DFT results

crystal; space group; system; theory; remark; result
cubic boron nitride; -; H–Mg complex (Hᵢ–Mg_B), q = +1, S = 1/2, approximate Cs symmetry; HSE06 hybrid DFT; probably depends on the cell's size; "net spin on all the B atoms -0.02 electrons; net spin on all the H atoms 0.00 electrons; net spin on all the Mg atoms 0.02 electrons; net spin on all the N atoms 1.00 electrons"
C; Fd-3m; B on C's site next to Ge on C's site, charge 0, spin 1/2, about C3v symmetry; HSE06 hybrid DFT; -; "net spin on all the B atoms 0.29 electrons; net spin on all the C atoms 0.52 electrons; net spin on all the Ge atoms 0.19 electrons"
zinc-blende carborundum; -; N–B complex (N_C–B_C), 3C polytype, charge state +1, S = 1/2, approximately Cs symmetry; PBEsol on HSE06 geometries; -; "net spin on all the B atoms 0.23 electrons; net spin on all the C atoms 0.58 electrons; net spin on all the N atoms 0.00 electrons; net spin on all the Si atoms 0.20 electrons"